formula, system, functional, result
Ar + Ba system (two neutral atoms in free space), lowest electronic state found, scalar-relativistic r²SCAN, ΔE from the lowest to the next-lowest electronic configuration found at R = 3.25 Å 0.43 eV; ΔE from the lowest to the next-lowest electronic configuration found at R = 3.5 Å 0.45 eV; ΔE from the lowest to the next-lowest electronic configuration found at R = 3.75 Å 0.46 eV; ΔE from the lowest to the next-lowest electronic configuration found at R = 4 Å 0.47 eV
Br + Ru system (two neutral atoms in free space), lowest electronic state found, scalar-relativistic r²SCAN, ΔE from the lowest to the next-lowest electronic configuration found at R = 2.2 Å 0.10 eV
Al + Se system (two neutral atoms in free space), lowest electronic state found, scalar-relativistic r²SCAN, ΔE from the lowest to the next-lowest electronic configuration found at R = 0.7 Å 0.97 eV
an isolated pair of neutral Mg and Br atoms, lowest electronic state found, scalar-relativistic r²SCAN, ΔE from the lowest to the next-lowest electronic configuration found at R = 0.25 Å 0.96 eV; ΔE from the lowest to the next-lowest electronic configuration found at R = 0.3 Å 0.05 eV; ΔE from the lowest to the next-lowest electronic configuration found at R = 0.7 Å 0.60 eV